{"compound": "4H-SiC", "space_group": "P63mc", "system": "Ir on C's site, 4H polytype, quasi-cubic (k) C site, charge -1, Ir relaxed off the site, no free-carrier scattering, 1e20 defects/cm³, averaged over directions", "method": "r2SCAN + T-matrix and Boltzmann transport", "remark": "this method missed its lab check on dopants that give free carriers", "κ_lat at 300 K with the defects modeled as pure mass disorder [W m⁻¹ K⁻¹]": 131}